Compound  Symmetry  Theory  Remark  ΔEf [eV atom⁻¹]  experiment
YTiAl2O6  I-42m, #121  DFT-PBE  -  -2.94  -
MgAg  R-3m, #166  LAK  doubtful: it includes the strain energy of another functional's geometry  0.01  MgAg (β-brass type): formation enthalpy = -36.9 kJ/mol (273 K)